DFT results

r²SCAN+rVV10 run on non-crystalline SiO2 with 4.1 surface OH groups per square nanometer, inhibitor layer of 2,2,6,6-tetramethyl-3,5-heptanedione (enol) (bound by Hthd + OH* → C11H19O2* + H2O), 1.45 nm² supercell, coverage of 0.7 molecules/nm² (remark: one patch of a glass that a learned potential made; the slab has a lower form) finished: mean oxygen-silicon bond length to the surface = 1.83 angstrom, average Bader partial charge of the largest surface-bound fragment of a molecule = -0.80 e, shift in the slab cell's dipole moment on inhibitor coverage, relative to the uninhibited surface (positive end towards vacuum counted as positive) = 0.90 e Å
r²SCAN+rVV10 run on amorphous Si3N4 with surface densities of 4.3 NH2 and 4.3 NH per nm², full inhibitor layer of isopropanol (bound by iPrOH → C3H7O* + H*, opening a bond of the surface), 1.16 nm² supercell, coverage of 1.7 molecules/nm² (remark: one more molecule would fit; one patch of a glass that a learned potential made; sensitive to the site; the slab has a lower form; this layer may not form) finished: mean oxygen-silicon bond length to the surface = 1.65 angstrom, average Bader partial charge of the largest surface-bound fragment of a molecule = -0.85 e, shift in the slab cell's dipole moment on inhibitor coverage, relative to the uninhibited surface (positive end towards vacuum counted as positive) = 0.08 e Å
r²SCAN+rVV10 run on H-terminated Si(100)-(2×1), one H per surface dimer atom, full inhibitor layer of butylphosphonic acid (bound by BuPO3H2 + H* → PC4H10O3* + H2), 1.18 nm² supercell, coverage of 5.1 molecules/nm² (remark: this layer may not form) finished: mean oxygen-silicon bond length to the surface = 1.68 angstrom, shift in the slab cell's dipole moment on inhibitor coverage, relative to the uninhibited surface (positive end towards vacuum counted as positive) = 0.43 e Å